Crystal	Symmetry	System	Theory	Remark	Result
Ag2InGaTe4	I-42m	(100) surface, 6.3 Å film	PET-OMat-S (machine-learned potential)	-	E_surf 0.3 J/m^2
YInSe3	R3c	V_Y^{0} center, periodic cell with 30 atoms	AM05	-	net spin magnetic moment per cell 1 μ_B; maximum spin magnetic moment on a single atom 0.415 μ_B
InBi2Se4	R-3m	sheet, 1 layer	r2SCAN+D4+SOC	-	E_form -0.3 eV/atom
ZnSnF6	R-3	-	sX-LDA	-	theoretical bandgap 6.9 eV
CsCaHF2	P4/mmm	Na substituting for Ca, 1 in 6	r2SCAN+rVV10	-	net spin magnetic moment per cell 1 μ_B; maximum spin magnetic moment on a single atom 0.251 μ_B
ZnAl5S8	I-4m2	neutral S vacancy (next to 3 Al and 1 Zn), 28-atom cell, from the pure elements	DFT (PBEsol)	-	formation energy 3.4 eV
Ru2Rh3CoAl6	I4/mmm	-	r2SCAN-L	doubtful	DOS within ~0.4 eV of EF 0.282 states/eV per atom
Sc2InHf2N5	C2/m	O_i^{0} center, periodic cell with 30 atoms	DFT (LDA)	-	DOS within ~0.4 eV of EF 0.192 states/eV per atom